LAK on r²SCAN geometries predicts that a Zn atom (bonded to 4 O at 1.94 to 2.07 Å) in gallium zinc oxide (amorphous, 1 Ga per 5 Zn) (quenched, defect-free, sample ID 6) (remark: such values missed their lab check; a learned potential made the glass; the sign means little, as η is near 1) has a C_Q(⁶⁷Zn) of -16.2 MHz.
detailed balance with unit sticking on optB88-vdW//rev-vdW-DF2 gives CH3CHCHC(CH3)O adsorbed on θ-CuAl2(101) (Al/Cu-terminated) (remark: the same calculation in rev-vdW-DF2 missed its lab check on binding energies) a log10 of the thermal desorption rate constant k_des in s⁻¹ at 200 °C of -0.4, a log10 of the thermal desorption rate constant k_des in s⁻¹ at 300 °C of 2.9 and a log10 of the thermal desorption rate constant k_des in s⁻¹ at 400 °C of 5.2.